Computed values

compound & symmetry & functional & remark & mixing enthalpy with respect to C2/m Mg$_2$TaN$_3$ and C2/m Mg$_2$NbN$_3$ [meV atom⁻¹] \\
\hline
Mg4TaNbN6 & C2 & PBEsol & doubtful: the cell and its end members may not have kept one structure & 0.252 \\